Computed values

Task: estimate the r²SCAN+D4 result for ordered Ga0.125Al0.875N in Pmm2 (+0.5% axial strain in the [001] direction).
Answer: volume 10.5 Å3/atom